{"compound": "Si₃C", "space_group": "P3m1, No. 156", "system": "at a pressure of 12 GPa", "method": "HSE06", "volume [Å³/atom]": 12.5}
{"compound": "Pd₂AuIn", "space_group": "P4/mmm, No. 123", "method": "HISS", "volume [Å³/atom]": 16.6}
{"compound": "Ti₂Nb₂Ru", "space_group": "R-3m, No. 166", "method": "PBEsol", "volume [Å³/atom]": 16.0}
{"compound": "Fe₂Co", "space_group": "Fd-3m, No. 227", "method": "PET-OMat-S (machine-learned potential)", "volume [Å³/atom]": 11.5}